DFT results

Calculations on AlLaO<sub>6</sub>Ti<sub>2</sub> (space group Pmn2<sub>1</sub>) with MACE-MPA-0 (machine-learned potential) yield a lowest ω<sub>opt</sub>(Γ) (< 0 if imaginary) of -152.6 cm⁻¹. Calculations on CuIn<sub>2</sub> (space group P-3m1) with PET-MAD-S 1.6 (machine-learned potential) yield a lowest ω<sub>opt</sub>(Γ) (< 0 if imaginary) of 61.51 cm⁻¹. Calculations on rock-salt GaN (space group Fm-3m) (-3% biaxial strain in the (001) plane) with GFN1-xTB (tight binding) yield a lowest ω<sub>opt</sub>(Γ) (< 0 if imaginary) of -149.7 cm⁻¹. With DFT-PBE, we obtain for Mg<sub>2</sub>O<sub>6</sub>SiTi (space group R3) (+1% [0001] uniaxial strain) a lowest ω<sub>opt</sub>(Γ) (< 0 if imaginary) of 222.4 cm⁻¹. Calculations on Ga<sub>4</sub>PbSi (space group R3m) with MACE-MPA-0 (machine-learned potential) yield a lowest ω<sub>opt</sub>(Γ) (< 0 if imaginary) of 34.47 cm⁻¹. With PET-OMAD-S (machine-learned potential), we obtain for magnesium tin nitride (MgSnN<sub>2</sub>) (space group P3m1) a lowest ω<sub>opt</sub>(Γ) (< 0 if imaginary) of 128.5 cm⁻¹. Calculations on ordered GaTe<sub>0.5</sub>Se<sub>0.25</sub>S<sub>0.25</sub> (space group P3m1) with PET-MAD-S 1.6+D3(BJ) (machine-learned potential) yield a lowest ω<sub>opt</sub>(Γ) (< 0 if imaginary) of 20.72 cm⁻¹. With MACE-MPA-0 (machine-learned potential), we obtain for Al2PAs (space group P3m1) a lowest ω<sub>opt</sub>(Γ) (< 0 if imaginary) of 95.41 cm⁻¹. Calculations on phosphorus triiodide (PI<sub>3</sub>) (space group P6<sub>3</sub>) with r2SCAN+D3(BJ) yield a lowest ω<sub>opt</sub>(Γ) (< 0 if imaginary) of 29.84 cm⁻¹. With DFT-PBEsol, we obtain for Al<sub>2</sub>NP (space group P-4m2) a lowest ω<sub>opt</sub>(Γ) (< 0 if imaginary) of 210.2 cm⁻¹. With PET-OMat-S (machine-learned potential), we obtain for ordered In<sub>0.75</sub>Ga<sub>0.25</sub>As<sub>0.25</sub>Sb<sub>0.75</sub> (space group Pmm2) a lowest ω<sub>opt</sub>(Γ) (< 0 if imaginary) of 35.09 cm⁻¹. Calculations on Sb3AsSe3 (space group R3m) (on the lattice of Tl3AsSe3) with DFT-PBEsol yield a lowest ω<sub>opt</sub>(Γ) (< 0 if imaginary) of 37.85 cm⁻¹. Calculations on bismuth vanadate (BiVO<sub>4</sub>) (space group Cmmm) with PET-MAD-S 1.6 (machine-learned potential) yield a lowest ω<sub>opt</sub>(Γ) (< 0 if imaginary) of -433.2 cm⁻¹. Calculations on As<sub>3</sub>Cd<sub>4</sub>Cs (space group P4/mmm) with DFT-PBE yield a lowest ω<sub>opt</sub>(Γ) (< 0 if imaginary) of 35.14 cm⁻¹. Calculations on CO<sub>2</sub>Pb<sub>2</sub> (space group I-4m2) with PBE+D3(BJ) yield a lowest ω<sub>opt</sub>(Γ) (< 0 if imaginary) of 26.51 cm⁻¹. Calculations on As<sub>4</sub>Ba<sub>3</sub>Cu<sub>2</sub> (space group C2/m) with PET-OMat-S (machine-learned potential) yield a lowest ω<sub>opt</sub>(Γ) (< 0 if imaginary) of 61.89 cm⁻¹. With DFT-PBE, we obtain for an isolated sheet of carbon (C) (uniaxially strained by +3% along a shortest lattice vector, transverse dimensions unchanged) a lowest ω<sub>opt</sub>(Γ) (< 0 if imaginary) of 870.4 cm⁻¹. Calculations on CsGeI3 (space group R3m) with DFT-PBEsol yield a lowest ω<sub>opt</sub>(Γ) (< 0 if imaginary) of 22.53 cm⁻¹. In the lab, unstrained HfS2 (P-3m1) shows an electronic permittivity of 6.2 (in the basal plane, infrared reflectivity) and a refractive index of 2.49. With PBE+D3(BJ), we obtain for CdI2-type hafnium disulfide (+1% [1-100] uniaxial strain) a lowest ω<sub>opt</sub>(Γ) (< 0 if imaginary) of 150.1 cm⁻¹, an ε<sub>∞</sub> (isotropic average) of 8.917 and a polarization-averaged long-wavelength refractive index of 2.986. Calculations on O<sub>6</sub>RuSr<sub>2</sub>Zr (space group I4/m) with MACE-MPA-0 (machine-learned potential) yield a lowest ω<sub>opt</sub>(Γ) (< 0 if imaginary) of -44.47 cm⁻¹. Calculations on PbSeTeZn (space group R3m) with MACE-MPA-0 (machine-learned potential) yield a lowest ω<sub>opt</sub>(Γ) (< 0 if imaginary) of 23.46 cm⁻¹. With PET-MAD-S 1.6 (machine-learned potential), we obtain for MgCuF3 (space group P2/m) a lowest ω<sub>opt</sub>(Γ) (< 0 if imaginary) of 75.12 cm⁻¹. Calculations on CO<sub>6</sub>SiSn (space group P2) with MACE-MPA-0 (machine-learned potential) yield a lowest ω<sub>opt</sub>(Γ) (< 0 if imaginary) of -144.7 cm⁻¹. With DFT-r2SCAN, we obtain for titanium monosilicide (TiSi) (space group Cmmm) a lowest ω<sub>opt</sub>(Γ) (< 0 if imaginary) of 139.9 cm⁻¹. Calculations on TiReSi (space group P-62m) (+3% uniaxial strain along [0001], other dimensions held) with DFT-PBE yield a lowest ω<sub>opt</sub>(Γ) (< 0 if imaginary) of 137.7 cm⁻¹. When unstrained SiO2 (quartz, P3121) is measured, the refractive index is 1.544 (at 589 nm, birefringent) and the size of the birefringence is 0.0088 (single crystal, at 1000 nm). When unstrained SiO2 (α-quartz, P3121) is measured, the electronic permittivity is 2.4. With DFT-r2SCAN, we obtain for SiO2 (space group P3121) (+1.2% biaxial strain in the (0001) plane) a lowest ω<sub>opt</sub>(Γ) (< 0 if imaginary) of 122.9 cm⁻¹, an ε<sub>∞</sub> (isotropic average) of 2.357, a polarization-averaged long-wavelength refractive index of 1.535 and a birefringence Δn (n<sub>e</sub> − n<sub>o</sub>) of 0.005. Calculations on CdTe<sub>3</sub>Zn<sub>2</sub> (space group Cm) (Cm site ordering, fraction of unlike pairs = 44%) with PET-OMat-S (machine-learned potential) yield a lowest ω<sub>opt</sub>(Γ) (< 0 if imaginary) of 32.32 cm⁻¹. Calculations on Al<sub>2</sub>LaO<sub>6</sub>Y (space group R32) ([11-20] axis strained by +3.6%, remaining dimensions unchanged) with DFT-PBEsol (remark: doubtful: the cells may differ in a second way, such as a distortion that only some of them made, so their differences needn't come from the stated change) yield a lowest ω<sub>opt</sub>(Γ) (< 0 if imaginary) of -85.49 cm⁻¹ and an ε<sub>∞</sub> (isotropic average) of 4.508. Calculations on ordered YSc<sub>2.5</sub>In<sub>0.5</sub>N<sub>4</sub> (space group P4/mmm) with PET-MAD-S 1.6 (machine-learned potential) yield a lowest ω<sub>opt</sub>(Γ) (< 0 if imaginary) of 121.4 cm⁻¹. With PET-OMat-S (machine-learned potential), we obtain for ordered Ga<sub>0.875</sub>Al<sub>0.125</sub>P (space group P-4m2) a lowest ω<sub>opt</sub>(Γ) (< 0 if imaginary) of 54.16 cm⁻¹. Calculations on hexagonal diamond Si (space group P63/mmc) (-0.5% uniaxial strain along [1-100]) with DFT (LDA) yield a lowest ω<sub>opt</sub>(Γ) (< 0 if imaginary) of 99.11 cm⁻¹. Calculations on CGe<sub>5</sub>Si<sub>5</sub>Zr (space group Cm) with PET-OMAD-S (machine-learned potential) yield a lowest ω<sub>opt</sub>(Γ) (< 0 if imaginary) of 60.91 cm⁻¹.